DFT results

Within at 1064 nm, r2SCAN carried to HSE06's gap by Miller's rule, YAl3(BO3)3(OH)3 [R3] (wavelength: 1064) is found to have a largest effective NLO coefficient among phase-matching directions at 1064 nm of 1.68 pm/V, a phase-matched figure of merit d_eff²/n³ at 1064 nm of 0.57 pm²/V², a powder d_eff (λ = 1064 nm) of 1.36 pm/V and a max. d_SHG (all polarizations parallel, λ = 1064 nm) of 1.97 pm/V.